DFT-HSE06 run on trigonal Cs2PoO3 (space group P-3) finished: computed electronic band gap = 4.5 eV
DFT-r2SCAN run on trigonal K3TlBe2F8 (space group P-3m1) finished: ab-plane effective electron mass = 1.0 m_0, electron m* (∥ c) = 12 m_0